At the ωB97M-V//ωB97X-D3(BJ) level, gaseous ZnEt2 (name: diethylzinc (DEZ)) shows an energy change on structural relaxation of the cation after vertical ionization of -0.44 eV.
According to transition-state theory on r²SCAN+rVV10, the reaction O-TaCl4* + SiH4 → O-TaHCl3* + SiH3Cl (ligand swap with a co-reactant; following O-H* + TaCl5 → O-TaCl4* + HCl; the grafted Ta is bonded to one O and one OH of the surface) on SiO2(101) surface (α-cristobalite) bearing 4.9 OH/nm² as single silanols (lateral cell area of 1.63 nm²) (remark: not checked against measurements) has a common logarithm of the rate constant in s⁻¹ for the adsorbed reactant to cross the barrier at 300 °C of 2.7 and a common logarithm of the rate constant in s⁻¹ for the adsorbed reactant to cross the barrier at 400 °C of 4.0.
According to r²SCAN+rVV10, TiCl4/GaN(0001) with NH2 and NH3 on the top-layer Ga atoms in a 3:1 ratio (intact molecule, surface coverage 0.95 nm^-2) (remark: not checked against measurements; the slab has an unscreened polarization field) has an energy of adsorption, negative when adsorption is favorable of -0.46 eV.
According to r²SCAN with spin–orbit coupling, Pt2Al in Pmma (r2SCAN-relaxed structure, b < c < a) has a (ρ₀λ)_a, constant mean free path of 59.5 ×10⁻¹⁶ Ω m², a ρλ along the b axis at constant λ of 48.0 ×10⁻¹⁶ Ω m², a ρλ along the c axis at constant λ of 75.4 ×10⁻¹⁶ Ω m² and a ρλ (constant λ, from direction-averaged σ) of 59.0 ×10⁻¹⁶ Ω m².